Within HSE06, Ag2CdSiS2Te2 (Fmm2) is found to have a formation energy of -0.38 eV atom⁻¹.
Within PBEsol, monoclinic LuAcNa<sub>2</sub>S<sub>4</sub> (P2/m) is found to have a mean atomic volume of 24.0 Å3/atom.